Task: estimate the HSE06 result for orthorhombic Hf1 Nb5 Pd2 (Immm, no. 71) ((100) biaxial strain, ε = +1%).
Answer: calculated bandgap energy 0.0 eV